First-principles data

compound  symmetry  theory  formation energy referenced to the P63/m phases of CaMg₂S₃O₁₂ and PbMg₂S₃O₁₂ [meV per atom]
CaPbMg₄S₆O₂₄  P3̄  PBE  -2.844